DFT results

MACE-MPA-0 (machine-learned potential) predicts that Mn₂IrCo₂PdGa₂ [Fmm2] has a mean atomic volume of 13 A^3/atom.